DFT (PBE) predicts that HfTaC2 (P4/mmm) has a K_0 of 279 GPa.
DFT (PBEsol) gives SnSiO4 (P21, monoclinic) a V/N of 14.7 Å3/atom.
PET-OMat-S+D3(BJ) (machine-learned potential) predicts that a 2D slab of HfNI (+1% biaxial strain in its plane) (remark: without LO-TO splitting) has a highest optical phonon frequency at Γ of 655 cm-1.
vdW-DF-cx predicts that YPbPTe (P4/mmm, tetragonal) has a K_0 of 64 GPa.
DFT (PBEsol) gives BaHfZn2 (P4/mmm) (-2% uniaxial strain along [110]) an avg. transverse strain ε_T of 0.364 %.
DFT (LDA) predicts that a sheet of HfZrS4 (+1% biaxial strain in its plane) has an E_strain of 2.069 meV/atom and an average in-plane stress (tensile positive) of 0.951 N/m.
HSE06@PBE predicts that Mo4SSe7 (P3m1) (-1.5% biaxial strain in the (0001) plane) has a calculated minimum vertical band gap of 1.784 eV.
PBE+D3(BJ) predicts that ReSTe (P-6m2, hexagonal) has a net spin moment of 0.05 μB/atom.